First-principles data

## Nb1 P2 Ta1 (Pmm2), Pmm2 ordered phase, 12% dissimilar pairs
LAK results
remark: doubtful: it includes the strain energy of another functional's geometry
energy per atom referenced to the Pmm2-ordered phase with 25% unlike pairs: 0.643 meV/atom